Calculated properties

NaBiHf2O6 (space group Imm2), +1% uniaxial strain along [001]
functional: HISS+SOC
remark: without LO-TO splitting
maximum zone-center phonon frequency (no LO-TO splitting): 828 cm-1

SrLaPt2Sb2 (space group P-3m1)
functional: SevenNet-l3i5 (machine-learned potential)
remark: without LO-TO splitting
maximum zone-center phonon frequency (no LO-TO splitting): 161 cm-1

germanium diphosphide (GeP2) (space group Pa-3), at 16 GPa
functional: LDA
remark: without LO-TO splitting
maximum zone-center phonon frequency (no LO-TO splitting): 523 cm-1

Cd4Zn3S6Se (space group R3m), at 2 GPa
functional: r2SCAN
remark: without LO-TO splitting
maximum zone-center phonon frequency (no LO-TO splitting): 347 cm-1

RuIn3 (space group P42/mnm), +1.6% uniaxial strain along [110]
functional: MACE-MPA-0 (machine-learned potential)
remark: without LO-TO splitting
maximum zone-center phonon frequency (no LO-TO splitting): 223 cm-1

YSc3InN5 (space group Imm2)
functional: PET-OMAD-S (machine-learned potential)
remark: without LO-TO splitting
maximum zone-center phonon frequency (no LO-TO splitting): 614 cm-1

Be3Cd3SeTe5 (space group P3m1)
functional: PBEsol
remark: without LO-TO splitting
maximum zone-center phonon frequency (no LO-TO splitting): 485 cm-1

lithium platinate (Li2PtO3) (space group C2/m)
functional: r2SCAN+D3(BJ)
remark: without LO-TO splitting
maximum zone-center phonon frequency (no LO-TO splitting): 615 cm-1

K2Ba2BiSb (space group P-4m2), -2.25% biaxial strain in the (100) plane
functional: r2SCAN
remark: without LO-TO splitting
maximum zone-center phonon frequency (no LO-TO splitting): 132 cm-1

Zr2AgGa (space group Pmm2)
functional: PBEsol
remark: without LO-TO splitting
maximum zone-center phonon frequency (no LO-TO splitting): 214 cm-1

Zr2RuHg (space group P4/mmm)
functional: PBEsol
remark: without LO-TO splitting
maximum zone-center phonon frequency (no LO-TO splitting): 221 cm-1

AlBAsSb (space group Pmm2)
functional: PBEsol
remark: without LO-TO splitting
maximum zone-center phonon frequency (no LO-TO splitting): 554 cm-1

MgLa2Y (space group P4mm), +0.8% biaxial strain in the (001) plane
functional: HSE06
remark: without LO-TO splitting
maximum zone-center phonon frequency (no LO-TO splitting): 213 cm-1

Sr2Pt3Ge (space group R-3m)
functional: MACE-MPA-0 (machine-learned potential)
remark: without LO-TO splitting
maximum zone-center phonon frequency (no LO-TO splitting): 168 cm-1

dipotassium monoxide (K2O) (space group Pnma)
functional: PBEsol
remark: without LO-TO splitting
maximum zone-center phonon frequency (no LO-TO splitting): 319 cm-1

vanadium digermanide (VGe2) (space group I4/mmm), +1.8% shear strain between [001] and [110]
functional: r2SCAN
remark: without LO-TO splitting
maximum zone-center phonon frequency (no LO-TO splitting): 247 cm-1

Zn2SnSiN4 (space group I-4)
functional: PBEsol
remark: without LO-TO splitting
maximum zone-center phonon frequency (no LO-TO splitting): 777 cm-1

TiMo7 (space group P4/mmm), -3% biaxial strain in the (001) plane, other dimensions held
functional: PBEsol
remark: without LO-TO splitting
maximum zone-center phonon frequency (no LO-TO splitting): 333 cm-1

HfZrSe2Te2 (space group P2/m)
functional: HSE06+D3(BJ)
remark: without LO-TO splitting
maximum zone-center phonon frequency (no LO-TO splitting): 237 cm-1

Zr2TiHfN4 (space group P3m1)
functional: PBEsol
remark: without LO-TO splitting
maximum zone-center phonon frequency (no LO-TO splitting): 666 cm-1

In3Te4 (space group R-3m), -0.75% uniaxial strain along [1-100]
functional: r2SCAN+D3(BJ)
remark: without LO-TO splitting
maximum zone-center phonon frequency (no LO-TO splitting): 160 cm-1

ScPt2Zn (space group I4/mmm)
functional: HISS
remark: without LO-TO splitting
maximum zone-center phonon frequency (no LO-TO splitting): 280 cm-1

PdNi2InSb (space group P3m1)
functional: PBEsol
remark: without LO-TO splitting
maximum zone-center phonon frequency (no LO-TO splitting): 275 cm-1

Cs2SnCl2I2 (space group I4/mmm), -0.8% biaxial strain in the (100) plane
functional: HISS+SOC
remark: without LO-TO splitting
maximum zone-center phonon frequency (no LO-TO splitting): 113 cm-1